Computed values

We ran PBE+D3(BJ) on SnPt3S2Se6 (space group P2/m) and found that its E_form is -0.39 eV atom⁻¹.